Computed values

crystal  space group  case  method  result
Pr₃Sn  Pm3̄m, No. 221  -  GGA-PBEsol  unit-cell edge length a 4.693 Å; calculated density 8.701 g/cm³; mean nearest-neighbour distance 3.318 Å
CrIr  P4/mmm, No. 123  on the lattice of VIr  r²SCAN  mean nearest-neighbour distance 2.660 Å; average Cr-site bond length (12 nearest neighbors) 2.688 Å